Calculated properties

| Formula | Method | Remark | Result |
|---|---|---|---|
| (C_Se)_2 complex on adjacent sites across the thickness of a free-standing 2H-WSe$_{2}$ single layer | r2SCAN+rVV10 | a lower bound, as the guest's own compounds aren't counted; not checked against measurements | neutral formation energy, W-rich, with C from graphite 4.37 eV; neutral formation energy, Se-rich, with C from graphite 6.00 eV |
| complex of Ru_W and a nearby H adatom in unsupported monolayer 2H-WS$_{2}$ | rev-vdW-DF2 | a lower bound, as the guest's own compounds aren't counted; not checked against measurements | formation energy of the uncharged defect under tungsten-rich conditions, with ruthenium from hexagonal close-packed ruthenium and hydrogen from H$_{2}$ gas 3.12 eV; formation energy of the uncharged defect under sulfur-rich conditions, with ruthenium from hexagonal close-packed ruthenium and hydrogen from H$_{2}$ gas 0.63 eV |